With r2SCAN+rVV10, we obtain for Cu3Se4 (P-3m1) a net spin moment of 0.00 μB per atom.

Calculations on LiAlSiS4 (Pc) with r2SCAN+rVV10 yield an E_f of -1.13 eV atom⁻¹.

Calculations on the (110) surface of Li4CuAgSb2 (I-42d) with r2SCAN+rVV10 yield a VBM depth below vacuum of 3.49 eV.

With r2SCANh, we obtain for AlNb3O6 (P6_322) a V/N of 10.9 Å^3/atom.

Calculations on ScVN2 (P6_3/mmc) with r²SCAN yield an E_f of -1.70 eV atom⁻¹.

With r2SCAN+rVV10, we obtain for Li2Be5P4 (P-42m) a shear modulus of elasticity of 51 GPa and a Young modulus of 125 GPa.

Calculations on Ti4VSiB2 (I4/mcm) with r²SCAN yield a V/N of 13.0 Å^3/atom.

Calculations on Al3AsSe3 (R3m) with r2SCAN+rVV10 yield a net spin moment of 0.00 μB per atom.